Simulation summary

HSE06 hybrid DFT run on 4H-SiC (P63mc, #186), niobium dopant on a carbon site (NbC), 4H polytype, quasi-cubic (k) C site, charge +2, 1 unpaired electron, Nb relaxed off the site (remark: from a small supercell, whose images affect the defect strongly) finished: distance from Nb to C (the nearest C among the neighbors of Nb and of its starting site) = 2.29 Å, stretching force constant between Nb and C (the nearest C among the neighbors of Nb and of its starting site) = 9.0 eV/Å², distance from Nb to Si (the 2 nearest Si among the neighbors of Nb and of its starting site) = 2.33 Å, stretching force constant between Nb and Si (the 2 nearest Si among the neighbors of Nb and of its starting site) = 16.0 eV/Å², distance from Nb to Si (the 3rd nearest Si among the neighbors of Nb and of its starting site) = 2.34 Å, stretching force constant between Nb and Si (the 3rd nearest Si among the neighbors of Nb and of its starting site) = 11.7 eV/Å²